First-principles data

NiSnO2Cl2, sheet, +1.5% uniaxial strain along a shortest lattice vector by DFT-LDA (remark: doubtful) → uniaxial stress, positive in tension 1.706 N/m
TiSnSSe3, freestanding sheet, +2% uniaxial strain along the shortest lattice vector by DFT-LDA → uniaxial stress, positive in tension 0.572 N/m
SnO (tin monoxide), freestanding sheet, +3% uniaxial strain along the shortest lattice vector, other dimensions fixed by DFT (r2SCAN) → uniaxial stress, positive in tension 1.237 N/m
CuSnO2, sheet, +2% uniaxial strain along a shortest lattice vector by PBE+D3(BJ) → uniaxial stress, positive in tension 1.012 N/m
HfZrSn2Se8, sheet, -1.2% uniaxial strain along a shortest lattice vector by optB88-vdW → uniaxial stress, positive in tension -0.768 N/m